{"formula": "Hg₂Zn₃S₂Te₃", "sg": "Imm2", "xc": "r2SCAN", "remark": "without LO-TO splitting", "top zone-centre optical mode [cm⁻¹]": 270}
{"formula": "ZnLi₃", "sg": "Pm3̄m", "xc": "PET-OMAD-S (machine-learned potential)", "remark": "without LO-TO splitting", "top zone-centre optical mode [cm⁻¹]": 400}